DFT results

## B4P3N (P63mc)
PBE+D3(BJ) results
remark: doubtful: it includes the strain energy of another functional's geometry
excess enthalpy over a mechanical mixture of P63mc BN and P63mc BP: 271.1 meV/atom